Calculated properties

Crystal; Symmetry; Functional; Result
Ni14Si3Zr2; R-3m; r2SCAN; "Zr 4d PDOS per atom integrated over occupied states 3.0; mean energy of the filled zirconium 4d states measured from the Fermi level -2.67 eV; Ni 3d PDOS per atom integrated over occupied states 8.9; mean energy of the filled nickel 3d states measured from the Fermi level -2.08 eV; Si 3p PDOS per atom integrated over occupied states 3.2; mean energy of the filled silicon 3p states measured from the Fermi level -4.95 eV"
VNi9Sn2; P4/mmm; r2SCAN; "V 3d PDOS per atom integrated over occupied states 3.9; mean energy of the filled vanadium 3d states measured from the Fermi level -3.03 eV; Ni 3d PDOS per atom integrated over occupied states 8.9; mean energy of the filled nickel 3d states measured from the Fermi level -2.21 eV; Sn 5s PDOS per atom integrated over occupied states 1.4; mean energy of the filled tin 5s states measured from the Fermi level -8.89 eV"